{"formula": "a rearranged form of bare C54-TiSi2(001), after adsorbing 5.1 H per nm²", "case": "1.57 nm² cell", "xc": "r2SCAN+rVV10", "back bonds broken per computational cell": 0.0}
{"formula": "amorphous Al₂O₃ layer on the SnO(001) substrate", "case": "O atom (bonded to 3 Al at 1.79 to 1.99 Å; 1.6 Å into the amorphous Al2O3 from the interface) in a stack", "xc": "PBEsol ΔSCF on HSE06+D3(BJ) geometries", "remark": "atoms' shifts narrowly missed their lab check; one small model of the interface; includes this model's interface dipole", "O 1s binding energy shift relative to the average inside the SnO layer [eV]": 1.00, "initial-state (IS) term of the O 1s core-level shift (CLS) with the mean line inside the SnO set to zero [eV]": -0.61, "final-state term of ΔE_B(O 1s) relative to the mean line in the SnO interior [eV]": 1.61}
{"formula": "isolated Mn⁰–Se⁰ atom pair", "case": "lowest electronic state found, classical scattering by the repulsive part of the potential, Mn striking Se at rest, by laboratory energy", "xc": "scalar-relativistic r2SCAN", "remark": "not checked against measurements", "nuclear stopping cross-section ε_n at an incident energy of 170 eV [eV Å²]": 309, "nuclear stopping cross-section ε_n at an incident energy of 509 eV [eV Å²]": 576, "nuclear stopping cross-section ε_n at an incident energy of 1696 eV [eV Å²]": 1000, "nuclear stopping cross-section ε_n at an incident energy of 5087 eV [eV Å²]": 1500}
{"formula": "Mo_5/ML-MoSe₂ (ML = monolayer)", "case": "lowest form found, unreacted with the surface", "xc": "rev-vdW-DF2", "remark": "the same calculation in r2SCAN+rVV10 missed its lab check; rests on an intact structure that is metastable against reacting with the surface", "energy cost of splitting off one atom as an isolated adatom [eV]": 3.78, "dissociation energy into adsorbed 3-atom and 2-atom clusters [eV]": 4.13}
{"formula": "amorphous oxide of In and Zn in the atomic ratio 1:1", "case": "O atom (neighbours Zn at 1.94 Å (which has 4 O), In at 2.09 Å (5 O), In at 2.24 Å (6 O), Zn at 2.27 Å (4 O); 1.68 Å from the defect) at an O vacancy (charge +2; the missing O was bonded to 1 In and 3 Zn; nearest metals Zn at 1.9 Å, In at 2.1 Å, Zn at 2.2 Å, Zn at 3.1 Å and Zn at 3.2 Å), 1 eV broadening, energy scale calibrated to ZnO's measured peak", "xc": "r2SCAN with half a core hole", "remark": "not checked against measurements; a learned potential made the glass", "X-ray absorption cross-section σ at O K-edge peak 1 of 3 [Mb]": 1.09, "O K-edge absorption cross section at the 2nd of 3 peaks [Mb]": 0.78, "O K-edge XAS peak height (absolute cross section, 3rd of 3 peaks) [Mb]": 0.67}
{"formula": "H⁺ release on reaction of aqueous [VO₂Cl₂]⁻ with H₂O to form [VO₂Cl₂(OH)]²⁻", "xc": "ωB97M-V/SMD//B3LYP-D4 with no outer waters and a literature proton hydration energy", "remark": "this method missed its lab check; the method's mean absolute error on like measurements is 4.1 log units", "pKa value at 25 °C": 10.6, "Δ_rG⦵(25 °C) [kJ/mol]": 60.6}
{"formula": "HF₂⁻-induced Si–O scission of Si(NH₂)(OH)₂-OSiH₃ (SiON cluster model) in water", "case": "3 further explicit waters, etchant at 1 mol/L, a second alternative to the lowest path found, associative path", "xc": "ωB97M-V/SMD//B3LYP-D4", "remark": "this method missed its lab check", "largest free energy barrier at 25 °C measured from the reactants or any preceding minimum [kJ/mol]": 72.8}
{"formula": "InGaZnO₄ (amorphous, low density, 5.24 g/cm³)", "case": "In atom (bonded to 5 O at 2.10 to 2.14 Å), defect-free, quenched sample 7", "xc": "r²SCAN", "remark": "such values missed their lab check, which had only other elements; a learned potential made the glass", "¹¹⁵In quadrupolar coupling constant C_Q [MHz]": 177, "electric field gradient asymmetry parameter": 0.61}
{"formula": "Sb_6 cluster on the clean Ti-terminated TiN(111) surface", "case": "lowest form found, unreacted with the surface", "xc": "PBEsol", "remark": "the same calculation in r2SCAN+rVV10 missed its lab check; includes a change of the slab's own moment; a larger cell may hold a lower, longer shape; the slab's magnetism may be an artefact", "energy cost of splitting off one atom as an isolated adatom [eV]": -0.08}
{"formula": "isolated AlN(11-20) slab of 10 cation planes built from the P6_3mc wurtzite phase", "case": "with 3 HF taken up on each face per 27 Å² cell", "xc": "r2SCAN+rVV10", "remark": "not checked against measurements", "surface stress f_xx (x along the 4.97 Å cell edge, tensile > 0) [N/m]": -4.33, "surface stress τ transverse to the 4.97 Å unit-cell edge (τ > 0 tensile) [N/m]": -0.84, "absolute shear surface stress along the 4.97 Å lattice vector [N/m]": 0.42}
{"formula": "dried a-SiO₂ with strained, exposed Si sites and 1.4 free OH/nm²", "case": "reaction [C4H9S]* + Hf(NMe2)4 → NMe2* + [C4H9S]Hf(NMe2)3 (Hf(NMe2)4 = tetrakis(dimethylamido)hafnium) at a full inhibitor layer of butanethiol (bound by BuSH → C4H9S* + H*; 0.7 per nm²), 1.45 nm² cell", "xc": "optB88-vdW//r2SCAN+rVV10", "remark": "not checked against measurements; one patch of a glass that a learned potential made; the separated products may be too high; the slab has a lower form", "ΔE_r for non-interacting reactants going to non-interacting products [eV]": -0.12}
{"formula": "corundum (alumina)", "case": "missing aluminum atom (v(Al)), charge +1, spin 1, about C1 symmetry, nucleus: Al with 6 O at 1.84 to 2.01 Å, 1.87 Å from the atom with the most spin, mean of 2 alike", "xc": "r2SCAN on HSE06 geometries", "remark": "the state is in doubt", "²⁷Al nuclear quadrupole coupling constant (NQCC) [MHz]": -1.97, "local spin population from Voronoi analysis [electrons]": -0.005}